First-principles data

an N vacancy near the interface of SiO2 on Si3N4 (model 2), 1.2 Å into the amorphous Si3N4 from interface 2, at a site bonded to 3 Si | r2SCAN (remark: one site in one model; shallow levels aren't counted; the defect moves or rebonds away from this site) | stable charge state at the VBM of amorphous Si3N4 1 e | stable charge state with the Fermi level at the conduction band minimum of a-Si3N4 -1 e